When neutral V_N in rhombohedral Al2CN2Ti5 [R-3m, no. 166] (40 atoms per supercell) is calculated with HSE03, the mean density of states in a window of roughly ±0.4 eV centred on E_F is 0.374 states/eV per atom.

When a neutral Al-on-Ti antisite (16-fold site) in Ti6Al7 [R-3m] (52-atom cell) is calculated with HSE12s, the mean density of states in a window of roughly ±0.4 eV centred on E_F is 0.404 states/eV per atom.

When neutral V_Al (site 2 of 3) in tetragonal Al8CoZr2 [P4/mmm, no. 123] (33 atoms per supercell) is calculated with r2SCAN, the mean density of states in a window of roughly ±0.4 eV centred on E_F is 0.341 states/eV per atom.

When neutral V_Al in tetragonal Al2NbTi [P4/mmm, no. 123] (32 atoms per supercell) is calculated with HSEsol, the mean density of states in a window of roughly ±0.4 eV centred on E_F is 0.480 states/eV per atom.

When neutral Ag_Zn in rhombohedral Ag2LaZn [R-3m, no. 166] (32 atoms per supercell) is calculated with vdW-DF-cx, the mean density of states in a window of roughly ±0.4 eV centred on E_F is 0.660 states/eV per atom.

When tetragonal AgSn5Sr2 [I4mm, no. 107] is calculated with r²SCAN+SOC, the mean density of states in a window of roughly ±0.4 eV centred on E_F is 0.377 states/eV per atom.

We ran optPBE-vdW on orthorhombic AgBa2Nb13O18 [Fmm2, no. 42] and found that its mean density of states in a window of roughly ±0.4 eV centred on E_F is 0.327 states/eV per atom.

We ran HSE06 on tetragonal Mn2MoV12W [I4/mmm, no. 139] and found that its mean density of states in a window of roughly ±0.4 eV centred on E_F is 0.944 states/eV per atom and its energy of mixing ΔE_mix (reference states: V6MoMn and V6WMn, both in space group P4/mmm) is -0.283 meV atom⁻¹.